Calculations on SiBr3 (space group C2/m) ([100]–[010] shear strain: +1.12%) with r²SCAN+D3(BJ) yield a strain-induced change in total energy of 0.081 meV/atom and a shear stress of 0.068 GPa.